Simulation summary

We ran r2SCAN+rVV10 on the reaction [C2H3O2]* + Ru(cymene)(chd) → [C2H3O2]Ru(cymene)* + chd (Ru(cymene)(chd) = (1,3-cyclohexadiene)(p-cymene)ruthenium) at a full inhibitor layer of acetic acid (bound by AcOH + OH* → C2H3O2* + H2O; 3.4 per nm²), less one molecule per cell, on OH-terminated amorphous SiO2 (4.1 OH nm⁻²) (1.45 nm² supercell) (remark: not checked against measurements; one patch of a glass that a learned potential made; the slab has a lower form) and found that its reaction energy (from the separated reactants to the separated products) is 1.56 eV. When a nickel interstitial in monoclinic hafnium dioxide (space group No. 14) (charge +1, spin 1/2, about Ci symmetry, nucleus: Hf with 7 O at 2.05 to 2.22 Å, 2.93 Å from the atom with the most spin, mean of 2 alike) is calculated with DD-PBE0 on HSE06 geometries, the net spin on the atom (in its Voronoi cell) is -0.002 electrons. When the gas-phase dissociation AlMe2(O2CH)⁺ → AlMe(O2CH)⁺ + CH3 is calculated with ωB97M-V//ωB97X-D3(BJ) (remark: not checked against measurements), the dissociation energy at 0 K is 0.86 eV. We ran rev-vdW-DF2 on an ordered monolayer of the alkyne C12H5F17 (Si-H* + R-C≡CH → Si-CH=CHR*, R = 1H,1H,2H,2H-perfluorodecyl) on Si(111), with one H on each top Si atom (remark: this kind of calculation missed its lab check) and found that its packing density with the lowest energy per molecule (out of 2.23, 2.61 and 3.13) is 3.13 molecules/nm². When an Sr atom dissolved interstitially in amorphous Si3N4 (q = +2 e, Fermi level in mid-gap, arithmetic mean over the global-minimum sites of the cells) is calculated with r2SCAN (remark: not checked against measurements; a learned potential made the glass; the guest binds to a flaw of the glass in some cells), the solution energy (against bulk Sr) is -1.21 eV and the solution energy (against a free Sr atom) is -3.04 eV. When an O atom (bonded to 1 In, 1 Ga and 2 Zn at 1.88 to 2.39 Å) in amorphous InGaZnO4 cooled from the melt at 270 K/ps (defect-free, melt-quenched sample 5) is calculated with r2SCAN with semicore states (remark: such values missed their lab check; a learned potential made the glass), the quadrupole coupling C_Q of ¹⁷O is -1.12 MHz. We ran transition-state theory on rev-vdW-DF2//r2SCAN+rVV10 on (dimethylamino)trimethylsilane adsorbed on amorphous MoO3, OH coverage 4.1 nm⁻² (native MoOx model) (1.46 nm² surface unit cell, gas-phase pressure of 10 Pa) (remark: not checked against measurements; a lower, reacted state exists; an electron probably moves on adsorption; one patch of a glass that a learned potential made; the adsorbed molecule is an ion) and found that its log10 of the equilibrium fractional coverage by the intact molecule, ignoring reactions (250 °C) is -6.4. When *CH3C(O)CH2O → *CH3C(CH2)O + *O over Cu(111) is calculated with harmonic transition-state theory on RPBE//rev-vdW-DF2, the log10 of the forward rate constant in s⁻¹ (200 °C) is -0.1, the log10 of the forward rate constant in s⁻¹ (300 °C) is 2.1, the log10 of the forward rate constant in s⁻¹ (400 °C) is 3.6 and the log10 of the backward rate constant in s⁻¹ (300 °C, per site at unit coverages) is 7.3. When MoCl5 adsorbed on a full inhibitor layer of butanethiol (bound by BuSH → C4H9S* + ½ H2; 5.6 per nm²) on bare TiN(100) (1.78 nm² cell, gas at 10 Pa) is calculated with transition-state theory on rev-vdW-DF2//r2SCAN+rVV10 (remark: not checked against measurements; the adsorbed precursor is ionized, so this holds only at about one per cell; the reference layer relaxed to a lower form; with estimated vibrations), the log10 of the equilibrium fractional coverage by the intact molecule, ignoring reactions (400 °C) is -8.1. We ran HSE06 on a phosphorus interstitial in YAG (yttrium aluminum garnet) (space group No. 230) (remark: a lower state may be missing; the guest may have taken a host atom's site; the host's gap may be too narrow; this method missed its lab check) and found that its transition level above valence band (-1/-3) is 5.54 eV and its transition level below conduction band (-1/-3) is 0.76 eV. We ran r2SCAN+rVV10//rev-vdW-DF2 on the reaction Mo(CH3C(CH2)(CH3)N)((CH3)3CN)* → Mo((CH3)3CN)* + CH3C(CH2)(CH3)N* on Si-terminated tetragonal MoSi2(112) (remark: this method puts whole depositions too far uphill; the surface itself rearranges) and found that its reaction energy (each species adsorbed separately) is -0.16 eV. We ran harmonic transition-state theory on r2SCAN+rVV10//rev-vdW-DF2 on the reaction SiClF2* → SiF2* + Cl* on Si-terminated IrSi(011) (axes b < a < c) (remark: the same calculation in rev-vdW-DF2 missed its lab check on barriers) and found that its log10 of the forward rate constant in s⁻¹ (200 °C) is 12.2, its log10 of the forward rate constant in s⁻¹ (300 °C) is 12.3, its log10 of the forward rate constant in s⁻¹ (400 °C) is 12.4 and its log10 of the backward rate constant in s⁻¹ (300 °C, per site at unit coverages) is 6.8. When the bcc Mo Σ57 (871)[-111] symmetric tilt grain boundary is calculated with r2SCAN (remark: not checked against measurements), the work of separation is 4.72 J/m². When the reaction CH3C(O)CHC(CH2)O* → CH3CCHC(CH2)O* + O* on Co/Si-terminated CoSi(100) precovered with 15.4 Si per nm² (1.17 nm² cell) is calculated with RPBE//rev-vdW-DF2 (remark: not checked against measurements; the surface itself rearranges; an adsorbed state may be short-lived), the reaction energy (each species adsorbed separately) is -1.13 eV. We ran PBEsol on r2SCAN+rVV10 geometries on B-for-Al substitution at the (21-30) 180° domain wall of wurtzite-structure AlN (IDB* wall with one kink per 2.5 unit cells, moving by kink propagation, q = 0, wall area per defect 82 Å²) (remark: not checked against measurements) and found that its binding energy to the wall (positive if they attract) is 0.199 eV and its size of its energy difference between the two domains is 0.000 eV. We ran r2SCAN+rVV10 on t-ZrO2:Sr (P42/nmc) with 3.12% Sr on the cation sublattice and 1.56% charge-compensating V_O on the O sublattice (-3% biaxial strain relative to the polar phase's (111) plane, lowest-energy orientation for this phase, one Zr31SrO63 SQS cell) (remark: not checked against measurements; the tetragonal cell is distorted, and is tetragonal only on average) and found that its shortest edge of the pseudocubic cell is 5.125 Å, its middle edge of the pseudocubic cell is 5.129 Å and its longest edge of the pseudocubic cell is 5.274 Å. We ran binary-encounter-Bethe (BEB) theory on Hartree-Fock orbitals with an ωB97M-V threshold on gaseous Al(CH2tBu)Cl2 (name: dichloro(neopentyl)aluminium) (remark: not checked against measurements) and found that its total electron-impact ionization cross section at 12 eV is 0.250 Å², its total electron-impact ionization cross section at 15 eV is 2.03 Å², its total electron-impact ionization cross section at 20 eV is 7.03 Å², its total electron-impact ionization cross section at 30 eV is 14.2 Å², its total electron-impact ionization cross section at 50 eV is 20.2 Å² and its total electron-impact ionization cross section at 70 eV is 21.4 Å². When an iron interstitial in diamond-cubic germanium (+1 charge state with 3 unpaired e⁻, excluding scattering by free carriers) is calculated with HSE06 (partly with r2SCAN force constants) + T-matrix and Boltzmann transport (remark: the same calculation in r2SCAN missed its lab check on dopants that give free carriers; leaves out scattering by the defect's spin or reorientation; rough, as its electronic state depends on the k-points; rough, as an atom is too loosely held to be harmonic), the lattice thermal conductivity at 300 K (1e17 defects/cm³) is 66.3 W/(m K), the lattice thermal conductivity at 300 K (1e18 defects/cm³) is 64.8 W/(m K), the lattice thermal conductivity at 300 K (1e19 defects/cm³) is 57.8 W/(m K), the lattice thermal conductivity at 300 K (1e20 defects/cm³) is 38.1 W/(m K) and the lattice thermal conductivity at 300 K (1e21 defects/cm³) is 15.7 W/(m K). When the gas-phase reaction Ti(NMe2)3(dmp) → Ti(NMe2)3 + dmp (dmp: 3-dimethylaminopropyl) is calculated with a collision-limit estimate on ωB97M-V//PBE0-D3(BJ) (remark: not checked against measurements; unsure, as CCSD(T) disagrees), the log10 of an upper bound on the high-pressure rate constant in s⁻¹ (200 °C) is -7.3, the log10 of an upper bound on the high-pressure rate constant in s⁻¹ (300 °C) is -2.2 and the log10 of an upper bound on the high-pressure rate constant in s⁻¹ (400 °C) is 1.3. When a vacancy of P in zinc-blende InP (space group F-43m) (charge 0, spin 1/2, about D2d symmetry, nucleus: In with 3 P at 2.57 to 2.65 Å, with the most spin, mean of 4 alike) is calculated with r2SCAN on HSE06 geometries (remark: this charge is never the stable one; a mean over unlike nuclei or directions), the net spin on the atom (in its Voronoi cell) is 0.120 electrons. We ran PBEsol on rescaled r2SCAN geometries on cleavage fracture on a (10-10) plane decorated with In_Al substitutional defects in aluminum nitride (AlN) (space group No. 186) (WZ phase, In coverage of the plane 1.62 nm⁻² = 1 per 4 primitive surface cells, cell charge q = 0, interlayer distance at the cut 1.79 Å, both surfaces Al–N terminated) (remark: not checked against measurements; may depend on the slab's thickness) and found that its change in the relaxed work of separation per In atom (its segregation energy from the crystal to the new surface, negative if it embrittles) is -0.73 eV, its relative change in the relaxed work of separation (from the pure crystal's) is -4.0 % and its relaxed work of separation (both faces together) is 4.50 J/m². We ran harmonic transition-state theory on rev-vdW-DF2 on the reaction dmap* → CH3N(CH3)CH2CH(CH2)O* + H* on Al-terminated θ-CuAl2(001) (dmap: 1-dimethylamino-2-propoxide) (remark: this method missed its lab check on barriers) and found that its log10 of the forward rate constant in s⁻¹ (200 °C) is -2.4, its log10 of the forward rate constant in s⁻¹ (300 °C) is 0.3 and its log10 of the forward rate constant in s⁻¹ (400 °C) is 2.2. We ran ωB97M-V//ωB97X-D3(BJ) on gaseous MoCl5(NH2) (name: amidopentachloromolybdenum) and found that its change in the cation's energy on relaxing from the neutral's geometry (the cation is rearranged) is -2.03 eV and its change in the anion's energy on relaxing from the neutral's geometry is -0.35 eV. When the reaction Si-H* + HfCl4 → Si-HfCl3* + HCl on β-Si3N4(0001) surface terminated with 6.0 Si-H and 6.0 NH groups per nm² (1.50 nm² supercell) is calculated with r2SCAN+rVV10, the Bader charge of the reacting Si atom at the transition state is 2.13 e, the Bader charge of the reacting H atom at the transition state is 0.16 e, the Bader charge of the reacting Hf atom at the transition state is 2.33 e and the Bader charge of the reacting Cl atom at the transition state is -0.46 e. When the reaction O-[C4H12NSi]* + HfCl4 → O-HfCl3* + [C4H12NSi]Cl at a full inhibitor layer of bis(dimethylamino)dimethylsilane (bound by SiMe2(NMe2)2 + H* → SiC4H12N* + C2H7N; 1.4 per nm²) on Cu2O(100) model of the Cu native oxide, with 5.6 bridging OH sites per nm² (1.43 nm² surface unit cell, gas-phase pressure of 10 Pa) is calculated with transition-state theory on HSE06-D3(BJ)//r2SCAN+rVV10 (remark: not checked against measurements; with estimated vibrations), the log10 of the net rate per site in s⁻¹, ignoring competing reactions (150 °C) is -14.4, the log10 of the net rate per site in s⁻¹, ignoring competing reactions (250 °C) is -9.2 and the log10 of the net rate per site in s⁻¹, ignoring competing reactions (350 °C) is -5.8. We ran r2SCAN-D4//PBE0-D3(BJ) on the gas-phase reaction B(NEt2)3 → BH(NEt2)2 + EtN=CHMe (remark: not checked against measurements) and found that its reaction enthalpy at 298 K is 132.9 kJ/mol. When the reaction SiH3(NiPr2) → SiH3* + NiPr2* (dissociative adsorption) on adsorbate-free Ru(0001) (1.01 nm² surface cell) is calculated with rev-vdW-DF2//r2SCAN+rVV10 (remark: r2SCAN+rVV10 missed its lab check on barriers; a barrierless path may exist; a higher saddle may lie on the way; a lower path may exist; other bonds change too), the activation barrier (from the start of the path) is 0.94 eV, the transition-state energy (relative to the separated reactants) is -2.31 eV and the reverse barrier is 0.32 eV. When SiBr2(ads) → SiBr(ads) + Br(ads) on TiSi(210) (Si termination, b < c < a setting) is calculated with harmonic transition-state theory on RPBE//rev-vdW-DF2, the log10 of the forward rate constant in s⁻¹ (200 °C) is 11.3, the log10 of the forward rate constant in s⁻¹ (300 °C) is 11.5, the log10 of the forward rate constant in s⁻¹ (400 °C) is 11.7, the log10 of the backward rate constant in s⁻¹ (300 °C, per site at unit coverages) is 11.1 and the log10 of the reaction probability per collision from the gas (300 °C) is 0.0. We ran PBEsol + Boltzmann transport with a constant relaxation time on La2InGe2 (space group P4/mbm) (r2SCAN structure) (remark: the same calculation in r2SCAN missed its lab check on Hall coefficients for a constant mean free path; the mean Hall coefficient's sign depends on the scattering that is assumed; so anisotropic that a polycrystal's value can lie far from the mean) and found that its ordinary weak-field Hall coefficient at 295 K (negative if electron-like) (field along a) is -2.10 ×10⁻¹⁰ m³/C, its ordinary weak-field Hall coefficient at 295 K (negative if electron-like) (field along c) is 4.34 ×10⁻¹⁰ m³/C and its ordinary weak-field Hall coefficient at 295 K (negative if electron-like) (averaged over directions) is 0.043 ×10⁻¹⁰ m³/C. We ran PBEsol on HSE06 geometries on a chromium-for-gallium substitution in monoclinic gallia (charge +1, spin 1, on the Ga site with 6 O at a mean 2.00 Å, about Cs symmetry, nucleus: Ga with 4 O at 1.82 to 1.89 Å, 3.32 Å from the atom with the most spin, mean of 2 alike) and found that its quadrupole coupling eQVzz/h of ⁶⁹Ga is 22.6 MHz and its net spin on the atom (in its Voronoi cell) is 0.005 electrons. We ran HSE06+D3(BJ) on a near-interface O dangling bond bonded to two Hf for a-HfO2 on 1L-WSe2 (within non-crystalline HfO2, 1.0 Å from interface no. 2) (remark: one site in one model; shallow levels aren't counted; a metastable neutral radical may be missing) and found that its stable charge across the gap of monolayer WSe2 is -1 e. We ran PBEsol (partly with r2SCAN force constants) + T-matrix and Boltzmann transport on an antimony-for-gallium substitution in zinc blende gallium(III) phosphide (space group No. 216) ([defect] = 1×10²⁰ cm⁻³, q = +2, ignoring scattering from mobile carriers) (remark: the same calculation in r2SCAN missed its lab check on dopants that give free carriers; the defect's scattering is probably a little low) and found that its lattice thermal conductivity at 300 K (with only the defect's force-constant change) is 75.0 W/(m K).